{"formula": "amorphous InGaZnO₄ surface at a coverage of 6.9 OH per nm²", "case": "Si atom (in H8NSi3; bonded to 2 H and N, and to O of the surface) of reacted trisilylamine (split into H8NSi3 (on O) and H (on Ga)), coverage 0.86 × 10¹⁴ cm⁻²", "xc": "r2SCAN ΔSCF on r2SCAN+rVV10 geometries", "remark": "its lab check passed, but had no case like this; one small patch, and a learned potential made the glass; the surface is metastable, as it has a lower form; other products may be lower", "silicon 2p3/2 ionisation energy referred to the adsorbate-free surface's vacuum level after calibration against a single measured line [eV]": 106.22}